Computed values

HfVAg (space group P4/nmm) | PET-OMAD-S (machine-learned potential) | stiffness matrix element C44: 29.49 GPa | polycrystalline Poisson's ratio ν (Hill average): 0.383 | polycrystalline longitudinal elastic wave velocity v_l: 4.011 km/s | S-wave velocity of the polycrystalline material: 1.745 km/s | θ_D from the mean sound velocity: 228.8 K
rhombohedral Fr4HgP2 (space group R-3m, #166) | PET-MAD-S 1.6 (machine-learned potential) | stiffness matrix element C44: 7.24 GPa | polycrystalline Poisson's ratio ν (Hill average): 0.321 | polycrystalline longitudinal elastic wave velocity v_l: 2.076 km/s | S-wave velocity of the polycrystalline material: 1.066 km/s | θ_D from the mean sound velocity: 99.85 K